4H-silicon carbide in P6<sub>3</sub>mc, pair made of vanadium at the Si position and the C self-interstitial, 4H polytype, charge +2, spin 1/2, on the quasi-cubic site of Si, about Cs symmetry, nucleus: C with 1 C at 1.46 Å, 3 Si at 1.91 to 2.17 Å and 1 V at 2.13 Å, 2.13 Å from the atom with the most spin / r2SCAN on HSE06 geometries (remark: in a test radical the isotropic part was over 25% off the all-electron value) / ¹³C Fermi contact term a -5.32 MHz / ¹³C anisotropic hyperfine parameter b (A∥ = a + 2b) 6.44 MHz
diamond (carbon), Ge–O complex (Ge<sub>C</sub>–O<sub>C</sub>), charge +1, spin 1/2, about Cs symmetry, nucleus: C with 4 C at 1.53 to 1.54 Å, 3.7 Å from the atom with the most spin, mean of 2 alike / PBEsol on HSE06 geometries / ¹³C Fermi contact term a 11.9 MHz / ¹³C anisotropic hyperfine parameter b (A∥ = a + 2b) 1.54 MHz / net unpaired spin inside the atomic Voronoi polyhedron 0.011 electrons
β-silicon nitride in P6<sub>3</sub>/m, C–Si complex (C<sub>N</sub>–Si<sub>N</sub>), charge -1, spin 1/2, on the N site with 3 Si at a mean 1.73 Å and the N site with 3 Si at a mean 1.73 Å, about C1 symmetry, nucleus: C with 4 Si at 1.82 to 1.95 Å, part of the defect, 3.37 Å from the atom with the most spin / PBEsol on HSE06 geometries (remark: this charge is never the stable one) / ¹³C Fermi contact term a 63.2 MHz / ¹³C anisotropic hyperfine parameter b (A∥ = a + 2b) 4.96 MHz / net unpaired spin inside the atomic Voronoi polyhedron 0.071 electrons
h-BN in P63/mmc, Al on B's site next to C on B's site, at the measured lattice, charge 0, spin 1/2, about C1 symmetry, nucleus: C with 3 N at 1.37 to 1.43 Å, part of the defect and with the most spin / DD-PBE0 on HSE06 geometries / ¹³C Fermi contact term a 131 MHz / ¹³C anisotropic hyperfine parameter b (A∥ = a + 2b) 65.0 MHz / net unpaired spin inside the atomic Voronoi polyhedron 0.540 electrons
monoclinic gallium oxide, C in an interstitial position (C<sub>i</sub>), charge +1, spin 1/2, about C1 symmetry, nucleus: C with 2 O at 1.34 to 1.40 Å and 1 Ga at 1.89 Å, part of the defect and with the most spin / DD-PBE0 on HSE06 geometries (remark: this charge is never the stable one) / ¹³C Fermi contact term a 114 MHz / ¹³C anisotropic hyperfine parameter b (A∥ = a + 2b) 74.3 MHz / net unpaired spin inside the atomic Voronoi polyhedron 0.660 electrons
HfO2 in Pca21, C on O's site next to a vacancy of O, charge +1, spin 1/2, on the O site with 4 Hf at a mean 2.18 Å and the O site with 4 Hf at a mean 2.18 Å, about C1 symmetry, nucleus: C with 4 Hf at 2.15 to 2.44 Å, part of the defect and with the most spin / HSE06 hybrid DFT (remark: this charge is never the stable one; the electron may be partly the host's own) / ¹³C Fermi contact term a 39.5 MHz / ¹³C anisotropic hyperfine parameter b (A∥ = a + 2b) 57.8 MHz / net unpaired spin inside the atomic Voronoi polyhedron 0.694 electrons / atomic s spin population ρ<sub>s</sub> (PAW sphere) 0.017 electrons / atomic p spin population ρ<sub>p</sub> (PAW sphere) 0.338 electrons
corundum (alumina), C–Ge complex (C<sub>O</sub>–Ge<sub>Al</sub>), charge +1, spin 1, about C1 symmetry, nucleus: C with 1 Ge at 1.86 Å and 3 Al at 1.98 to 2.19 Å, part of the defect and with the most spin / r2SCAN on HSE06 geometries (remark: in a test radical the isotropic part was over 25% off the all-electron value) / ¹³C Fermi contact term a 86.8 MHz / ¹³C anisotropic hyperfine parameter b (A∥ = a + 2b) -35.7 MHz